- Mo3S5Se (#8), Cl_S center (site 3 of 5), with 20% chlorine: PBE+D3(BJ) (remark: doubtful) total spin magnetic moment of the cell 0.265 μB, maximum local spin moment 0.192 μB
- Cd3SiO5 (P4/nmm), neutral Cd vacancy (5-fold site), 36-atom cell: r²SCAN total spin magnetic moment of the cell 1.926 μB, maximum local spin moment 0.631 μB